Q: What does HSE06 give for a Si dangling bond bonded to two O atoms and one Si atom near the interface between SiO2 and Si(001) in model 2 (0.9 Å into the amorphous SiO2 from interface 1, total charge 0, reaction: Si-F + H2O → Si-OH + HF) (remark: one path at one site in one model; the products have a lower arrangement; not checked against measurements)?
A: The reverse barrier is 1.01 eV and the reaction energy (final less initial state) is 0.41 eV.